Computed values

formula	symmetry	method	result
triclinic C20H20F6O4PS8	P-1	r2SCAN+rVV10	interband ε2 (0.5 eV) 0.02; interband ε2 (0.75 eV) 0.60; interband ε2 (1 eV) 0.69; interband ε2 (1.25 eV) 0.82; interband ε2 (1.5 eV) 2.3; interband ε2 (2 eV) 0.07
monoclinic Ba3YMo2O9	Cm	r2SCAN+U	formation energy -2.94 eV/atom
orthorhombic Ba2CdPuS5	Cmc2_1	r2SCAN+rVV10	magnetic moment 0.44 μB/atom
tetragonal NbNi6Al	P4/mmm	r2SCAN	field gradient Vzz (Nb) 1.90 ×10²¹ V/m²; field gradient's asymmetry (Nb) 0.00; quadrupole coupling size (Nb) 14.7 MHz; highest NQR line (Nb) 2.45 MHz; field gradient Vzz (Al) -0.05 ×10²¹ V/m²; field gradient's asymmetry (Al) 0.00